Simulation summary

When InBNAs (space group No. 160) is calculated with PET-OMAD-S (machine-learned potential), the volume is 14.8 Å³/atom.
When loellingite iron diarsenide (+1.5% uniaxial strain along [100]) is calculated with GW (G₀W₀@PBEsol), the calculated band gap is 0.41 eV. In experiments on unstrained FeAs2 (Pnnm), the band gap is 0.22 eV (298 K).
We ran DFT (r2SCAN) on rocksalt hafnium monocarbide (space group No. 225) (+3% uniaxial strain along [001]) and found that its density of states within about 0.2 eV of the Fermi level is 0.122 states/eV per atom, its Drude plasma energy (mean over directions) is 3.642 eV, its Drude plasma energy (in the basal plane) is 3.657 eV, its Drude plasma energy (along c) is 3.611 eV, its resistivity times mean free path, ρλ (mean over directions) is 28.64 10⁻¹⁶ Ω m² and its resistivity times mean free path, ρλ (in the basal plane) is 28.51 10⁻¹⁶ Ω m².
We ran HSE06@PBE on 2H-MoSSe (space group No. 186) (-1% biaxial strain in the (0001) plane) and found that its calculated smallest direct gap is 2.170 eV.